When the (11-20) facet of CoAgAl (space group P3m1, trigonal) (film thickness 5.6 Å) is calculated with r2SCAN, the magnetic moment is 0.52 Bohr magnetons per atom.